First-principles data

## stepwise complex formation equilibrium [MoCl₅(H₂O)] + Cl⁻ ⇌ [MoCl₆]⁻ + H₂O in aqueous medium
ωB97M-V/SMD//B3LYP-D4 with 12 explicit outer waters results
remark: this method missed its lab check; the method's mean absolute error on like measurements is 1.8 log units; a species often fell apart among outer waters
log10 of the complex formation constant at 25 °C: -3.7
standard Gibbs free energy change for the reaction at 25 °C: 21.1 kJ/mol

## formation of [Ni(C₃H₂O₄)₂(H₂O)₂]²⁻ from [Ni(C₃H₂O₄)(H₂O)₄] and C₃H₂O₄²⁻ with release of 2 H₂O in aqueous solution, ligand, in any protonation state: malonate
ωB97M-V/SMD//B3LYP-D4 with no outer waters results
remark: this method missed its lab check; the method's mean absolute error on like measurements is 8.1 log units
log10 of the complex formation constant at 25 °C: 9.8
standard Gibbs free energy change for the reaction at 25 °C: -56.1 kJ/mol

## the aqueous equilibrium [Cd(HO2)(H2O)5]⁺ + HO2⁻ ⇌ [Cd(HO2)2(H2O)5], ligand, in any protonation state: peroxide
r2SCAN-D4/SMD//B3LYP-D4 with 12 explicit outer waters results
remark: the same calculation in ωB97M-V/SMD missed its lab check; the method's mean absolute error on like measurements is 1.9 log units
log10 of the complex formation constant at 25 °C: 1.0

## ligand substitution reaction [Fe(H₂O)₆]³⁺ + C₃H₃NS → [Fe(C₃H₃NS)(H₂O)₅]³⁺ + H₂O in water, ligand, in any protonation state: thiazole
ωB97M-V/SMD//B3LYP-D4 with no outer waters results
remark: this method missed its lab check; the method's mean absolute error on like measurements is 8.1 log units
log10 of the complex formation constant at 25 °C: 1.4
standard Gibbs free energy change for the reaction at 25 °C: -7.7 kJ/mol

## displacement of 3 H₂O from [Pb(H₂O)₆]²⁺(aq) by C₂H₆O₇P₂²⁻(aq) to form [Pb(C₂H₆O₇P₂)(H₂O)₃](aq), ligand, in any protonation state: 1-hydroxyethane-1,1-diphosphonate
ωB97M-V/SMD//B3LYP-D4 with 12 explicit outer waters results
remark: this method missed its lab check; the method's mean absolute error on like measurements is 1.8 log units
log10 of the complex formation constant at 25 °C: 5.6
standard Gibbs free energy change for the reaction at 25 °C: -31.8 kJ/mol

## displacement of 2 H₂O from aqueous [In(H₂O)₆]³⁺ by one C₂H₃O₃⁻ anion to form [In(C₂H₃O₃)(H₂O)₄]²⁺, ligand, in any protonation state: glycolate
ωB97M-V/C-PCM//B3LYP-D4 with no outer waters results
remark: the same calculation in ωB97M-V/SMD missed its lab check
log10 of the complex formation constant at 25 °C: 15.9

## [Pt(NH₃)(H₂O)₃]^2+ + NH₃ <=> [Pt(NH₃)₂(H₂O)₂]^2+ + H₂O (aqueous)
PBE0-D3(BJ)/SMD//B3LYP-D4 with no outer waters results
remark: the same calculation in ωB97M-V/SMD missed its lab check; the method's mean absolute error on like measurements is 8.8 log units
log10 of the complex formation constant at 25 °C: 16.8

## equilibrium in water between reactants [Au(H₂O)₂]⁺ + C₂H₇NO and products [Au(C₂H₇NO)(H₂O)]⁺ + H₂O, ligand, in any protonation state: ethanolamine
ωB97M-V/C-PCM//B3LYP-D4 with no outer waters results
remark: the same calculation in ωB97M-V/SMD missed its lab check
log10 of the complex formation constant at 25 °C: 15.7

## the aqueous equilibrium [Ru(H2O)6]³⁺ + CHN4⁻ ⇌ [Ru(CH2N4)(OH)(H2O)4]²⁺ + H2O, ligand, in any protonation state: tetrazolate
LC-ωPBE-D3(BJ)/SMD//B3LYP-D4 with no outer waters results
remark: the same calculation in ωB97M-V/SMD missed its lab check; the method's mean absolute error on like measurements is 8.8 log units
log10 of the complex formation constant at 25 °C: 20.7

## displacement of 4 H₂O from [Pb(H₂O)₆]²⁺(aq) by C₂O₄²⁻(aq) to form [Pb(C₂O₄)(H₂O)₂](aq), ligand, in any protonation state: oxalate
PBE0-D3(BJ)/SMD//B3LYP-D4 with no outer waters results
remark: the same calculation in ωB97M-V/SMD missed its lab check; the method's mean absolute error on like measurements is 8.8 log units
log10 of the complex formation constant at 25 °C: 15.9

## reaction [Pt(H₂O)₄]²⁺ + C₂H₄NO₂⁻ ⇌ [Pt(C₂H₄NO₂)(H₂O)₂]⁺ + 2 H₂O in aqueous solution, ligand, in any protonation state: glycinate
r2SCAN-D4/SMD//B3LYP-D4 with 12 explicit outer waters results
remark: the same calculation in ωB97M-V/SMD missed its lab check; the method's mean absolute error on like measurements is 1.9 log units
log10 of the complex formation constant at 25 °C: 16.7

## [Ag(H₂O)₅]⁺(aq) + C₂H₈N₂(aq) ⇌ [Ag(C₂H₈N₂)(H₂O)₂]⁺(aq) + 3 H₂O, ligand, in any protonation state: ethylenediamine
ωB97M-V/C-PCM//B3LYP-D4 with no outer waters results
remark: the same calculation in ωB97M-V/SMD missed its lab check; a structure keeps a stray imaginary mode
log10 of the complex formation constant at 25 °C: 10.1

## reaction [GeF₅(H₂O)]⁻ + F⁻ ⇌ [GeF₆]²⁻ + H₂O in aqueous solution
ωB97M-V/SMD//B3LYP-D4 with no outer waters results
remark: this method missed its lab check; the method's mean absolute error on like measurements is 8.1 log units
log10 of the complex formation constant at 25 °C: 16.8
standard Gibbs free energy change for the reaction at 25 °C: -95.7 kJ/mol

## displacement of one H₂O from [In(C₂H₃O₂)(H₂O)₅]²⁺(aq) by C₂H₃O₂⁻(aq) to form [In(C₂H₃O₂)₂(H₂O)₄]⁺(aq), ligand, in any protonation state: acetate
ωB97M-V/SMD//B3LYP-D4 with 12 explicit outer waters results
remark: this method missed its lab check; the method's mean absolute error on like measurements is 1.8 log units
log10 of the complex formation constant at 25 °C: 3.0
standard Gibbs free energy change for the reaction at 25 °C: -17.0 kJ/mol

## displacement of 2 H₂O from [Ni(H₂O)₆]²⁺(aq) by C₂H₂O₂S²⁻(aq) to form [Ni(C₂H₂O₂S)(H₂O)₄](aq), ligand, in any protonation state: thioglycolate
LC-ωPBE-D3(BJ)/SMD//B3LYP-D4 with no outer waters results
remark: the same calculation in ωB97M-V/SMD missed its lab check; the method's mean absolute error on like measurements is 8.8 log units
log10 of the complex formation constant at 25 °C: 25.6

## displacement of one H₂O from [Ni(H₂O)₆]²⁺(aq) by CN⁻(aq) to form [Ni(CN)(H₂O)₅]⁺(aq), ligand, in any protonation state: cyanide
LC-ωPBE-D3(BJ)/SMD//B3LYP-D4 with no outer waters results
remark: the same calculation in ωB97M-V/SMD missed its lab check; the method's mean absolute error on like measurements is 8.8 log units
log10 of the complex formation constant at 25 °C: 14.1